Calculated properties

Q: What does r2SCAN give for Sr3Ni4Sn4 (No. 217)?
A: The bulk modulus B_0 is 70 GPa.